DFT results

According to r2SCAN, an O atom (neighbours Zn at 2.03 Å (which has 4 O), In at 2.14 Å (5 O), In at 2.25 Å (6 O), In at 2.29 Å (6 O); 2.67 Å from the defect) at an O vacancy (charge 0; the missing O was bonded to 3 In and 1 Zn; nearest metals In at 1.7 Å, In at 2.2 Å, Zn at 2.3 Å, In at 2.7 Å and Zn at 3.4 Å) in a-In-Zn-O (cation ratio In:Zn = 2:1) (remark: such values missed their lab check; a learned potential made the glass; it may ionize in a larger cell) has a nuclear quadrupole coupling constant C_Q of ¹⁷O of 2.33 MHz and an asymmetry η$_Q$ of the quadrupole coupling tensor of 0.51.
According to HSE06 on r²SCAN geometries, an O atom (bonded to 2 Ga and 1 Zn at 1.84 to 1.98 Å) in a-In–Ga–Zn–O with cation ratio In:Ga:Zn = 2:1:2 (defect-free, melt-quenched sample 7) (remark: such values missed their lab check; a learned potential made the glass) has a nuclear quadrupole coupling constant C_Q of ¹⁷O of 4.12 MHz.
At the HSE06 on r²SCAN geometries level, an O atom (bonded to 3 In and 1 Ga; 2.90 Å from the defect) at interstitial H (charge -1; as H on metal; nearest metals In at 1.8 Å, In at 2.0 Å, Ga at 2.9 Å, In at 3.1 Å and In at 3.3 Å) in a-In-Ga-O (cation ratio In:Ga = 3:1) (remark: such values missed their lab check; a learned potential made the glass; usually not the lowest form at this charge) shows a nuclear quadrupole coupling constant C_Q of ¹⁷O of 2.23 MHz.
According to HSE06 on r²SCAN geometries, an O atom (bonded to 3 In and 1 Zn; 3.21 Å from the defect) at an O vacancy holding one H (charge +1; as H on metal; the missing O was bonded to 2 In and 2 Zn; nearest metals Zn at 1.9 Å, In at 2.3 Å, Zn at 2.6 Å, In at 2.7 Å and Zn at 3.1 Å) in amorphous In-Zn oxide (In:Zn = 1:2) (remark: such values missed their lab check; a learned potential made the glass; the sign means little, as η is near 1) has a nuclear quadrupole coupling constant C_Q of ¹⁷O of -2.12 MHz.
At the r2SCAN level, an O atom (bonded to 3 In and 1 Ga; 3.43 Å from the defect) at interstitial H (charge +1; as a hydroxyl; nearest metals In at 2.7 Å, In at 2.7 Å, In at 2.8 Å, Ga at 3.0 Å and Ga at 3.4 Å) in a-In-Ga-O (cation ratio In:Ga = 1:1) (remark: such values missed their lab check; a learned potential made the glass; the sign means little, as η is near 1) shows a nuclear quadrupole coupling constant C_Q of ¹⁷O of -2.69 MHz and an asymmetry η$_Q$ of the quadrupole coupling tensor of 0.99.
According to r2SCAN, an O atom (bonded to 2 In, 1 Ga and 1 Zn; to 1 In, 1 Ga and 1 Zn without the defect; 2.86 Å from the defect) at an O vacancy with one H 2.6 Å away (charge -1; as H on metal; the missing O was bonded to 1 In, 1 Ga and 2 Zn; the metals nearest to the vacant site are Ga at 1.6 Å, In at 1.7 Å, Zn at 2.2 Å, Zn at 2.3 Å and Zn at 3.6 Å) in amorphous In-Ga-Zn oxide (In:Ga:Zn = 2:1:1) (remark: such values missed their lab check; a learned potential made the glass; metals trap two of the electrons, and in HSE06 such forms are almost never as stable as charge +1) has a nuclear quadrupole coupling constant C_Q of ¹⁷O of 3.55 MHz and an asymmetry η$_Q$ of the quadrupole coupling tensor of 0.06.
According to r2SCAN, an O atom (bonded to 2 In and 2 Ga; to 2 In and 1 Ga without the defect; 3.58 Å from the defect) at interstitial H (charge -1; as a hydroxyl; nearest metals Ga at 2.4 Å, Ga at 2.5 Å, Ga at 2.7 Å, Ga at 2.8 Å and In at 3.2 Å) in a-In-Ga-O (cation ratio In:Ga = 1:2) (remark: such values missed their lab check; a learned potential made the glass; it may ionize in a larger cell; metals trap two of the electrons, and in HSE06 such forms are almost never as stable as charge +1) has a nuclear quadrupole coupling constant C_Q of ¹⁷O of -3.37 MHz and an asymmetry η$_Q$ of the quadrupole coupling tensor of 0.45.
At the HSE06 on r²SCAN geometries level, an O atom (bonded to 2 Ga and 1 Zn; 3.10 Å from the defect) at interstitial H (charge -1; as a hydroxyl; nearest metals Zn at 2.4 Å, Zn at 2.6 Å, Ga at 2.7 Å, In at 2.7 Å and In at 3.0 Å) in a-In–Ga–Zn–O with cation ratio In:Ga:Zn = 3:2:1 (remark: such values missed their lab check; a learned potential made the glass; metals trap two of the electrons, and in HSE06 such forms are almost never as stable as charge +1; includes a lasting rearrangement of the glass) shows a nuclear quadrupole coupling constant C_Q of ¹⁷O of 5.81 MHz.
According to r2SCAN, an O atom (bonded to 4 In; 2.87 Å from the defect) at an O vacancy (charge 0; the missing O was bonded to 4 In; nearest metals In at 1.6 Å, In at 2.2 Å, In at 2.2 Å, In at 2.6 Å and In at 3.6 Å) in amorphous In-Ga oxide (In:Ga = 2:1) (remark: such values missed their lab check; a learned potential made the glass) has a nuclear quadrupole coupling constant C_Q of ¹⁷O of 2.77 MHz and an asymmetry η$_Q$ of the quadrupole coupling tensor of 0.75.
According to HSE06 on r²SCAN geometries, an O atom (bonded to 3 Ga at 1.81 to 1.97 Å) (the higher in coupling of 2 such) in non-crystalline Ga$_2$O$_3$ (defect-free, melt-quenched sample 7) (remark: such values missed their lab check; a learned potential made the glass) has a nuclear quadrupole coupling constant C_Q of ¹⁷O of 4.77 MHz.
At the HSE06 on r²SCAN geometries level, an O atom (bonded to 3 In and 1 Zn; 3.35 Å from the defect) at an O vacancy (charge +2; the missing O was bonded to 2 In and 2 Ga; nearest metals In at 2.2 Å, Ga at 2.3 Å, Ga at 2.4 Å, In at 2.7 Å and Ga at 3.3 Å) in non-crystalline InGaZnO$_4$ (remark: such values missed their lab check; a learned potential made the glass) shows a nuclear quadrupole coupling constant C_Q of ¹⁷O of -1.46 MHz.
According to r2SCAN, an O atom (bonded to 1 In, 1 Ga and 2 Zn; 3.81 Å from the defect) at interstitial H (charge -1; as a hydroxyl; nearest metals Zn at 2.4 Å, Zn at 2.5 Å, Zn at 2.6 Å, Zn at 2.7 Å and In at 2.8 Å) in a-In–Ga–Zn–O with cation ratio In:Ga:Zn = 1:1:2 (remark: such values missed their lab check; a learned potential made the glass; it may ionize in a larger cell; metals trap two of the electrons, and in HSE06 such forms are almost never as stable as charge +1) has a nuclear quadrupole coupling constant C_Q of ¹⁷O of -2.05 MHz and an asymmetry η$_Q$ of the quadrupole coupling tensor of 0.38.
According to LAK on r²SCAN geometries, an O atom (bonded to 1 In and 3 Zn; 3.05 Å from the defect) at interstitial H (charge -1; as H on metal; nearest metals Zn at 1.6 Å, In at 2.0 Å, In at 2.7 Å, Zn at 2.7 Å and Zn at 2.8 Å) in a-In-Zn-O (cation ratio In:Zn = 1:1) (remark: such values missed their lab check; a learned potential made the glass; usually not the lowest form at this charge; includes a lasting rearrangement of the glass) has a nuclear quadrupole coupling constant C_Q of ¹⁷O of -1.65 MHz.
At the HSE06 on r²SCAN geometries level, an O atom (bonded to 3 In; 3.80 Å from the defect) at an O vacancy with one H 3.0 Å away (charge -1; as H on metal; the missing O was bonded to 1 Ga and 2 Zn; the metals nearest to the vacant site are Ga at 1.6 Å, Zn at 1.7 Å, Zn at 2.0 Å, Zn at 3.0 Å and Zn at 3.2 Å) in amorphous In-Ga-Zn oxide (In:Ga:Zn = 5:1:3) (remark: such values missed their lab check; a learned potential made the glass; it may ionize in a larger cell; metals trap two of the electrons, and in HSE06 such forms are almost never as stable as charge +1) shows a nuclear quadrupole coupling constant C_Q of ¹⁷O of 5.23 MHz.
According to r2SCAN, an O atom (bonded to 2 In and 2 Zn; 3.60 Å from the defect) at an O vacancy with one H 2.1 Å away (charge -1; as H on metal; the missing O was bonded to 2 In and 2 Zn; the metals nearest to the vacant site are Zn at 1.7 Å, In at 2.0 Å, Zn at 2.3 Å, In at 2.6 Å and Zn at 2.6 Å) in amorphous In-Zn oxide (In:Zn = 1:3) (remark: such values missed their lab check; a learned potential made the glass; it may ionize in a larger cell; metals trap two of the electrons, and in HSE06 such forms are almost never as stable as charge +1; the sign means little, as η is near 1) has a nuclear quadrupole coupling constant C_Q of ¹⁷O of -2.42 MHz and an asymmetry η$_Q$ of the quadrupole coupling tensor of 0.98.
According to HSE06 on r²SCAN geometries, an O atom (bonded to 3 In; to 4 In without the defect; 3.48 Å from the defect) at interstitial H (charge +1; as a hydroxyl; nearest metals In at 2.4 Å, In at 2.7 Å, In at 2.7 Å, In at 2.8 Å and In at 2.8 Å) in non-crystalline In$_2$O$_3$ (remark: such values missed their lab check; a learned potential made the glass) has a nuclear quadrupole coupling constant C_Q of ¹⁷O of -2.89 MHz.
According to r2SCAN, an O atom (bonded to 3 Ga; 3.80 Å from the defect) at an O vacancy (charge 0; the missing O was bonded to 2 Ga; nearest metals Ga at 1.7 Å, Ga at 1.7 Å, Zn at 2.7 Å, Ga at 2.9 Å and Zn at 3.1 Å) in amorphous In-Ga-Zn oxide (In:Ga:Zn = 1:4:1) (remark: such values missed their lab check; a learned potential made the glass) has a nuclear quadrupole coupling constant C_Q of ¹⁷O of 5.02 MHz and an asymmetry η$_Q$ of the quadrupole coupling tensor of 0.81.
At the r2SCAN level, an O atom (bonded to 2 Ga and 1 Zn at 1.85 to 1.96 Å) in amorphous In-Ga-Zn oxide (In:Ga:Zn = 1:3:2) (defect-free, quenched sample 6) (remark: such values missed their lab check; a learned potential made the glass; the sign means little, as η is near 1) shows a nuclear quadrupole coupling constant C_Q of ¹⁷O of -4.38 MHz and an asymmetry η$_Q$ of the quadrupole coupling tensor of 0.99.
According to HSE06 on r²SCAN geometries, an O atom (bonded to 4 Zn at 1.96 to 2.12 Å) in amorphous Ga-Zn oxide (Ga:Zn = 1:5) (defect-free, quenched sample 4) (remark: such values missed their lab check; a learned potential made the glass) has a nuclear quadrupole coupling constant C_Q of ¹⁷O of 3.65 MHz.
At the HSE06 on r²SCAN geometries level, an O atom (bonded to 2 Ga and 1 Zn at 1.84 to 1.99 Å) in a-In–Ga–Zn–O with cation ratio In:Ga:Zn = 1:3:6 (defect-free, melt-quenched sample 8) (remark: such values missed their lab check; a learned potential made the glass) shows a nuclear quadrupole coupling constant C_Q of ¹⁷O of 5.48 MHz.
According to LAK on r²SCAN geometries, an O atom (bonded to 1 In, 1 Ga and 1 Zn; 3.13 Å from the defect) at an O vacancy holding two H (charge +2; as one H on metal and a hydroxyl; the missing O was bonded to 2 In, 1 Ga and 1 Zn; nearest metals Zn at 2.0 Å, In at 2.2 Å, In at 2.3 Å, Ga at 2.5 Å and In at 3.4 Å) in a-In–Ga–Zn–O with cation ratio In:Ga:Zn = 1:2:1 (remark: such values missed their lab check; a learned potential made the glass) has a nuclear quadrupole coupling constant C_Q of ¹⁷O of 2.62 MHz.
At the r2SCAN level, an O atom (bonded to 1 In and 2 Zn; 3.75 Å from the defect) at an O vacancy (charge 0; the missing O was bonded to 4 Zn; nearest metals Zn at 1.7 Å, Zn at 1.7 Å, Zn at 1.8 Å, Zn at 2.4 Å and Zn at 3.2 Å) in a-In-Zn-O (cation ratio In:Zn = 1:5) (remark: such values missed their lab check; a learned potential made the glass) shows a nuclear quadrupole coupling constant C_Q of ¹⁷O of -3.92 MHz and an asymmetry η$_Q$ of the quadrupole coupling tensor of 0.73.
According to LAK on r²SCAN geometries, an O atom (bonded to 3 In and 1 Zn; 3.91 Å from the defect) at an O vacancy holding one H (charge +1; as H on metal; the missing O was bonded to 4 In; nearest metals In at 2.0 Å, In at 2.4 Å, In at 2.4 Å, In at 2.9 Å and In at 3.4 Å) in a-In-Zn-O (cation ratio In:Zn = 5:1) (remark: such values missed their lab check; a learned potential made the glass) has a nuclear quadrupole coupling constant C_Q of ¹⁷O of 2.21 MHz.
According to r2SCAN, an O atom (bonded to 4 In; 3.57 Å from the defect) at an O vacancy with one H 2.6 Å away (charge -1; as H on metal; the missing O was bonded to 3 In; the metals nearest to the vacant site are In at 1.9 Å, In at 2.2 Å, In at 2.3 Å, In at 2.9 Å and Zn at 3.2 Å) in a-In–Ga–Zn–O with cation ratio In:Ga:Zn = 10:1:1 (remark: such values missed their lab check; a learned potential made the glass; it may ionize in a larger cell; metals trap two of the electrons, and in HSE06 such forms are almost never as stable as charge +1) has a nuclear quadrupole coupling constant C_Q of ¹⁷O of 1.23 MHz and an asymmetry η$_Q$ of the quadrupole coupling tensor of 0.24.
At the LAK on r²SCAN geometries level, an O atom (bonded to 2 In and 2 Zn; 3.32 Å from the defect) at an O vacancy (charge +2; the missing O was bonded to 2 In and 1 Zn; nearest metals Zn at 2.1 Å, In at 2.4 Å, In at 2.8 Å, Zn at 3.1 Å and Zn at 3.1 Å) in amorphous In-Ga-Zn oxide (In:Ga:Zn = 2:1:3) (remark: such values missed their lab check; a learned potential made the glass; includes a lasting rearrangement of the glass) shows a nuclear quadrupole coupling constant C_Q of ¹⁷O of 2.01 MHz.
According to r2SCAN, an O atom (bonded to 1 Ga and 2 Zn at 1.81 to 1.91 Å) in a-In–Ga–Zn–O with cation ratio In:Ga:Zn = 3:1:1 (defect-free, melt-quenched sample 6) (remark: such values missed their lab check; a learned potential made the glass) has a nuclear quadrupole coupling constant C_Q of ¹⁷O of 5.18 MHz and an asymmetry η$_Q$ of the quadrupole coupling tensor of 0.46.
According to HSE06 on r²SCAN geometries, an O atom (bonded to 3 Ga at 1.87 to 1.91 Å) in a-Ga-Zn-O (cation ratio Ga:Zn = 5:1) (defect-free, melt-quenched sample 3) (remark: such values missed their lab check; a learned potential made the glass; the sign means little, as η is near 1) has a nuclear quadrupole coupling constant C_Q of ¹⁷O of 3.89 MHz.
At the HSE06 on r²SCAN geometries level, an O atom (bonded to 1 Ga and 3 Zn; 3.89 Å from the defect) at an O vacancy (charge +2; the missing O was bonded to 2 Ga and 2 Zn; nearest metals Zn at 2.1 Å, Ga at 2.2 Å, Ga at 2.5 Å, Zn at 2.6 Å and Zn at 3.1 Å) in a-Ga-Zn-O (cation ratio Ga:Zn = 1:2) (remark: such values missed their lab check; a learned potential made the glass; includes a lasting rearrangement of the glass; the sign means little, as η is near 1) shows a nuclear quadrupole coupling constant C_Q of ¹⁷O of -1.86 MHz.
According to LAK on r²SCAN geometries, an O atom (bonded to 2 In and 1 Zn; 3.72 Å from the defect) at an O vacancy holding one H (charge +1; as H on metal; the missing O was bonded to 4 In; nearest metals In at 2.1 Å, In at 2.3 Å, In at 2.5 Å, In at 2.6 Å and Ga at 3.3 Å) in a-In–Ga–Zn–O with cation ratio In:Ga:Zn = 4:1:1 (remark: such values missed their lab check; a learned potential made the glass) has a nuclear quadrupole coupling constant C_Q of ¹⁷O of 3.49 MHz.
According to LAK on r²SCAN geometries, an O atom (bonded to 2 Ga; 3.94 Å from the defect) at interstitial H (charge +1; as a hydroxyl; nearest metals Zn at 2.3 Å, Zn at 2.4 Å, Ga at 2.4 Å, Ga at 2.5 Å and In at 3.0 Å) in a-In–Ga–Zn–O with cation ratio In:Ga:Zn = 2:3:1 (remark: such values missed their lab check; a learned potential made the glass) has a nuclear quadrupole coupling constant C_Q of ¹⁷O of -4.43 MHz.
According to HSE06 on r²SCAN geometries, an O atom (bonded to 3 Ga; 3.80 Å from the defect) at an O vacancy (charge +2; the missing O was bonded to 1 Ga and 3 Zn; nearest metals Ga at 2.1 Å, Zn at 2.7 Å, Zn at 2.8 Å, Zn at 2.9 Å and Ga at 3.2 Å) in a-Ga-Zn-O (cation ratio Ga:Zn = 1:1) (remark: such values missed their lab check; a learned potential made the glass; includes a lasting rearrangement of the glass) has a nuclear quadrupole coupling constant C_Q of ¹⁷O of 5.63 MHz.
According to r2SCAN, an O atom (bonded to 1 In and 2 Ga at 1.85 to 2.02 Å) in a-In-Ga-O (cation ratio In:Ga = 1:5) (defect-free, melt-quenched sample 8) (remark: such values missed their lab check; a learned potential made the glass) has a nuclear quadrupole coupling constant C_Q of ¹⁷O of 5.40 MHz and an asymmetry η$_Q$ of the quadrupole coupling tensor of 0.30.